## isolated system of one neutral sulfur atom and one neutral rhenium atom, most stable electronic state found within the spin-unrestricted approach
scalar-relativistic r²SCAN results
⟨S²⟩ at 2 Å: 8.77

## isolated system of one neutral cesium atom and one neutral lutetium atom, most stable electronic state found within the spin-unrestricted approach
scalar-relativistic r²SCAN results
⟨S²⟩ at 0.9 Å: 0.00
⟨S²⟩ at 1 Å: 0.00
⟨S²⟩ at 1.1 Å: 0.00
⟨S²⟩ at 1.2 Å: 0.00
⟨S²⟩ at 1.3 Å: 2.01
⟨S²⟩ at 1.4 Å: 1.01

## isolated system of one neutral boron atom and one neutral bromine atom, most stable electronic state found within the spin-unrestricted approach
scalar-relativistic r²SCAN results
⟨S²⟩ at 0.4 Å: 2.00
⟨S²⟩ at 0.45 Å: 2.00
⟨S²⟩ at 0.5 Å: 2.00
⟨S²⟩ at 0.6 Å: 2.00
⟨S²⟩ at 0.7 Å: 2.01
⟨S²⟩ at 0.8 Å: 0.00

## isolated system of one neutral beryllium atom and one neutral iron atom, most stable electronic state found within the spin-unrestricted approach
scalar-relativistic r²SCAN results
⟨S²⟩ at 0.35 Å: 0.00
⟨S²⟩ at 0.4 Å: 0.00
⟨S²⟩ at 0.45 Å: 0.00
⟨S²⟩ at 0.5 Å: 0.00
⟨S²⟩ at 0.6 Å: 0.00
⟨S²⟩ at 0.7 Å: 0.00

## isolated system of one neutral indium atom and one neutral tin atom, most stable electronic state found within the spin-unrestricted approach
scalar-relativistic r²SCAN results
⟨S²⟩ at 0.35 Å: 3.76
⟨S²⟩ at 0.4 Å: 3.76
⟨S²⟩ at 0.45 Å: 3.76
⟨S²⟩ at 0.5 Å: 1.75
⟨S²⟩ at 0.6 Å: 0.75
⟨S²⟩ at 0.7 Å: 0.76

## isolated system of one neutral magnesium atom and one neutral potassium atom, most stable electronic state found within the spin-unrestricted approach
scalar-relativistic r²SCAN results
⟨S²⟩ at 1.5 Å: 0.79
⟨S²⟩ at 1.6 Å: 0.79
⟨S²⟩ at 1.8 Å: 0.79
⟨S²⟩ at 2 Å: 0.79
⟨S²⟩ at 2.2 Å: 0.78
⟨S²⟩ at 2.4 Å: 0.78

## an isolated pair of neutral In and Hg atoms, lowest electronic state found, spin-unrestricted
scalar-relativistic r²SCAN results
⟨S²⟩ at 0.4 Å: 0.76
⟨S²⟩ at 0.45 Å: 0.75
⟨S²⟩ at 0.5 Å: 0.76
⟨S²⟩ at 0.6 Å: 1.76
⟨S²⟩ at 0.7 Å: 0.75
⟨S²⟩ at 0.8 Å: 0.75

## an isolated pair of neutral K and Co atoms, lowest electronic state found, spin-unrestricted
scalar-relativistic r²SCAN results
⟨S²⟩ at 1.1 Å: 0.00
⟨S²⟩ at 1.2 Å: 0.00
⟨S²⟩ at 1.3 Å: 0.00
⟨S²⟩ at 1.4 Å: 0.00
⟨S²⟩ at 1.5 Å: 0.00
⟨S²⟩ at 1.6 Å: 2.03

## isolated system of one neutral lithium atom and one neutral chlorine atom, most stable electronic state found within the spin-unrestricted approach
scalar-relativistic r²SCAN results
⟨S²⟩ at 0.25 Å: 0.00
⟨S²⟩ at 0.3 Å: 0.00
⟨S²⟩ at 0.35 Å: 0.00
⟨S²⟩ at 0.4 Å: 0.00
⟨S²⟩ at 0.45 Å: 0.00
⟨S²⟩ at 0.5 Å: 0.00

## an isolated pair of neutral Kr and Cd atoms, lowest electronic state found, spin-unrestricted
scalar-relativistic r²SCAN results
⟨S²⟩ at 0.7 Å: 2.01
⟨S²⟩ at 0.8 Å: 0.00
⟨S²⟩ at 0.9 Å: 0.00
⟨S²⟩ at 1 Å: 0.00
⟨S²⟩ at 1.1 Å: 0.00
⟨S²⟩ at 1.2 Å: 0.00

## isolated system of one neutral silicon atom and one neutral tellurium atom, most stable electronic state found within the spin-unrestricted approach
scalar-relativistic r²SCAN results
⟨S²⟩ at 0.25 Å: 0.00
⟨S²⟩ at 0.3 Å: 0.00
⟨S²⟩ at 0.35 Å: 0.00
⟨S²⟩ at 0.4 Å: 0.42
⟨S²⟩ at 0.45 Å: 6.01
⟨S²⟩ at 0.5 Å: 2.01

## an isolated pair of neutral Si and K atoms, lowest electronic state found, spin-unrestricted
scalar-relativistic r²SCAN results
⟨S²⟩ at 1 Å: 0.82
⟨S²⟩ at 1.1 Å: 0.77
⟨S²⟩ at 1.2 Å: 0.77
⟨S²⟩ at 1.3 Å: 0.77
⟨S²⟩ at 1.4 Å: 0.77
⟨S²⟩ at 1.5 Å: 0.77